Calculated properties

Formula  Case  Method  Remark  Bond length O-Si [Å]  Hydrogen-bond length from H to its acceptor (accepted from O) [Å]  Hydrogen-bond length from H to its acceptor (accepted from N) [Å]
α-quartz SiO2(0001) with 9.7 geminal silanols per nm²  surface O atom (bonded to Si; accepting an H bond from N, accepting an H bond from O; 0.3 Å below the adsorbate-free surface's top heavy atom) beside reacted HfCp(NMe2)3 (turned into C11H25HfN3 (with H2 from the slab, on O)), coverage 0.70 per nm²  r²SCAN+rVV10  other products may be lower  1.58  1.49  1.73